Calculated properties

Ba9As2Se6 [Cmcm], (110) surface
functional: r2SCAN
remark: may be polar
surface energy: 0.59 J/m²

CoNi2Si3 [Cmmm], (021) surface
functional: r2SCAN
surface energy: 1.95 J/m²

Ge₃SiW₂ (100) [P4̄m2, No. 115]
functional: r2SCAN
surface energy: 2.07 J/m²

AsSYZn (101̄4) [R3m, No. 160]
functional: r2SCAN+rVV10
surface energy: 0.89 J/m²

Ag₁₅AlCd₈Ge₇MgSe₃₂ (101̄) [P1, No. 1]
functional: r2SCAN
surface energy: 0.36 J/m²

In₂PdRh (110) [Fm3̄m, No. 225]
functional: r2SCAN
surface energy: 0.97 J/m²

Al₃Co₂La (202̄1) [P6/mmm, No. 191]
functional: r2SCAN
surface energy: 1.38 J/m²

half-Heusler CoHfSb (331), spin-restricted
functional: r2SCAN+rVV10
remark: may be polar
surface energy: 2.33 J/m²